Calculated properties

hexagonal TaCu$_{2}$ (P6/mmm, hexagonal) by r²SCAN -> cell parameter a 4.234 Å, lattice parameter c 2.604 Å, crystallographic density D$_{x}$ 12.65 g/cm³, mean nearest-neighbour distance 2.498 Å, minimum atomic pair distance r$_{min}$ 2.445 Å
rocksalt ZrC, substitutional gallium impurity at the zirconium site (Ga$_{Zr}$), site fraction 1/16 by r²SCAN -> cell parameter a 4.701 Å, average bond length at the dopant site (6 nearest neighbors) 2.369 Å, change in cell volume per atom -0.694 %
Ba3Gd4O9 (R3) by GGA-PBEsol -> cell parameter a 6.111 Å, lattice parameter c 25.65 Å
Nb, silicon at a substitutional site (Si$_{Nb}$), site fraction 1/32 by GGA-PBEsol -> cell parameter a 3.262 Å, average bond length at the dopant site (8 nearest neighbors) 2.802 Å, change in cell volume per atom -1.028 %
TiN, substitutional scandium impurity at the titanium site (Sc$_{Ti}$), doped with 6.25% scandium by r²SCAN -> cell parameter a 4.255 Å, average bond length at the dopant site (6 nearest neighbors) 2.165 Å, change in cell volume per atom 1.054 %
thortveitite-type Lu$_{2}$Si$_{2}$O$_{7}$, substitutional tin impurity at the silicon site (Sn$_{Si}$), site fraction 1/6 by HSE06 -> cell parameter a 6.755 Å, lattice constant b 8.962 Å, lattice parameter c 4.861 Å, average bond length at the dopant site (4 nearest neighbors) 1.916 Å, change in cell volume per atom 3.670 %
hexagonal Sr$_{2}$NiCuSb$_{2}$ (P$\bar{6}$m2, hexagonal) by r²SCAN -> cell parameter a 4.398 Å, lattice parameter c 9.222 Å
monoclinic HfZrTi$_{2}$S$_{8}$ (C2/m, monoclinic) by HSE06+D3 -> cell parameter a 13.29 Å, lattice constant b 3.519 Å, lattice parameter c 12.19 Å, crystallographic density D$_{x}$ 4.069 g/cm³, mean nearest-neighbour distance 2.444 Å, angle between the a and c axes of the conventional cell 117.1 degrees
Nb$_{2}$GaC MAX phase (P6$_{3}$/mmc, hexagonal), substitutional chlorine impurity at the carbon site (Cl$_{C}$), site fraction 1/8 by r²SCAN (remark: doubtful: the cell may not be fully relaxed) -> cell parameter a 3.174 Å, lattice parameter c 13.56 Å, average bond length at the dopant site (6 nearest neighbors) 2.365 Å, change in cell volume per atom 2.326 %
tetragonal ScCoBN (P4/nmm, tetragonal), substitutional bismuth impurity at the scandium site (Bi$_{Sc}$), site fraction 1/8 by r²SCAN -> cell parameter a 3.348 Å, lattice parameter c 7.314 Å, average bond length at the dopant site (5 nearest neighbors) 2.529 Å, change in cell volume per atom 3.327 %
tetragonal InAl$_{4}$N$_{5}$ (I$\bar{4}$, tetragonal) by HSE06 -> cell parameter a 7.072 Å, lattice parameter c 4.494 Å, crystallographic density D$_{x}$ 4.326 g/cm³, mean nearest-neighbour distance 1.914 Å, minimum atomic pair distance r$_{min}$ 1.887 Å
D0c Pt$_{3}$Al by r²SCAN -> cell parameter a 5.471 Å, lattice parameter c 7.883 Å
hexagonal SbSeCl (P6$_{3}$mc, hexagonal), substitutional arsenic impurity at the selenium site (As$_{Se}$), site fraction 1/18 by r²SCAN+D3(BJ) -> cell parameter a 3.971 Å, lattice parameter c 12.25 Å, average bond length at the dopant site (3 nearest neighbors) 2.702 Å, change in cell volume per atom -0.680 %
tetragonal Nb$_{6}$NiCu (I4/mmm, tetragonal) by r²SCAN -> cell parameter a 4.665 Å, lattice parameter c 12.00 Å
Co$_{5}$NiGa$_{6}$, (010) slab, approximately 12 Å thick, {110} in cubic notation by GGA-PBEsol -> cell parameter a 4.016 Å, lattice constant b 5.727 Å, mean nearest-neighbour distance 2.424 Å, thickness between the outermost atoms 10.46 Å
rhombohedral SrLa$_{2}$RuO$_{6}$ (R$\bar{3}$, rhombohedral), substitutional fluorine impurity at the oxygen site (F$_{O}$), site fraction 1/24 by HSE06 -> cell parameter a 6.115 Å, lattice parameter c 13.76 Å, average nearest-neighbor distance at the doped site 2.161 Å, change in cell volume per atom 0.749 %
trigonal GaBAs$_{2}$ (P3m1, trigonal), substitutional silicon impurity at the arsenic site (Si$_{As}$) (site 3 of 6), site fraction 1/24 by r²SCAN -> cell parameter a 3.680 Å, lattice parameter c 18.42 Å, average bond length at the dopant site (4 nearest neighbors) 2.126 Å, change in cell volume per atom -0.586 %
rhombohedral AlB$_{4}$P$_{3}$As$_{2}$ (R3m, rhombohedral), substitutional nitrogen impurity at the arsenic site (N$_{As}$) (4-fold site), site fraction 1/14 by HSE06 -> cell parameter a 3.359 Å, lattice parameter c 42.08 Å, average bond length at the dopant site (4 nearest neighbors) 1.709 Å, change in cell volume per atom -2.055 %
tetragonal VAu (P4/nmm, tetragonal) by r²SCAN -> cell parameter a 3.170 Å, lattice parameter c 6.126 Å
Br4 H1 K5 (I4/mmm), rubidium-on-potassium substitution (next to 6 Br), 1 in 15 by r²SCAN -> cell parameter a 4.638 Å, lattice parameter c 32.35 Å, average bond length at the dopant site (6 nearest neighbors) 3.340 Å, change in cell volume per atom 1.281 %
tetragonal NbAu$_{2}$ (I4/mmm, tetragonal) by r²SCAN -> cell parameter a 2.929 Å, lattice parameter c 12.22 Å
Sr2Sb2O2S3 (C2/m), N substituting for S (10-fold site), 1 in 9 by r²SCAN -> cell parameter a 13.13 Å, lattice constant b 3.838 Å, lattice parameter c 9.476 Å, average bond length at the dopant site (10 nearest neighbors) 2.869 Å, change in cell volume per atom -3.193 %
rhombohedral Te$_{4}$O$_{9}$ (R$\bar{3}$, rhombohedral), substitutional arsenic impurity at the tellurium site (As$_{Te}$) (6-fold site), site fraction 1/8 by r²SCAN+D3(BJ) -> cell parameter a 9.233 Å, lattice parameter c 14.18 Å, average bond length at the dopant site (6 nearest neighbors) 1.834 Å, change in cell volume per atom -3.834 %
trigonal Hf$_{3}$TiSe$_{8}$ (P$\bar{3}$m1, trigonal) by r²SCAN+D3(BJ) -> cell parameter a 3.706 Å, lattice parameter c 24.63 Å